Simulation summary

r2SCAN+rVV10 run on γ-InSe (space group R3m), interstitial N finished: Bader charge on N for defect charge state q = 0 = -1.09 e, Bader charge on N for defect charge state q = -1 = -1.49 e
PBEsol + transition-state theory with r2SCAN vibrations run on single vacancy at the (110) surface of face-centered cubic copper, bulk-terminated surface (remark: the same calculation in r2SCAN missed its lab check on pure metals' adatoms) finished: log10 of the defect diffusion coefficient along [-110] in cm²/s at 300 °C = -8.0, log10 of the surface mass-transport diffusivity δD (cm³/s) at 100 °C along [-110] = -23.4, log10 of the surface mass-transport diffusivity δD (cm³/s) at 300 °C along [-110] = -18.7, log10 of the surface mass-transport diffusivity δD (cm³/s) at 400 °C along [-110] = -17.4